DFT results

Q: What does PBEsol give for the scandium aluminum nitride ScAl2N3 [P3m1, No. 156]?
A: The frequency of the lowest Γ-point optical mode (negative values denote imaginary frequencies) is 117.5 1/cm, the average κ_L at 300 K is 88.48 W/(m K), the phonon thermal conductivity perpendicular to the c-axis at 300 K is 109.2 W/(m K), the κ_L,c(300 K) is 46.98 W/(m K) and the κ_l,avg (300 K, no isotope scattering) is 88.55 W/(m K).

Task: estimate the r2SCAN result for ordered In0.75Ga0.25As0.5P0.5 [Pmm2, No. 25].
Answer: frequency of the lowest Γ-point optical mode (negative values denote imaginary frequencies) 56.14 1/cm, average κ_L at 300 K 23.37 W/(m K) and κ_l,avg (300 K, no isotope scattering) 23.46 W/(m K)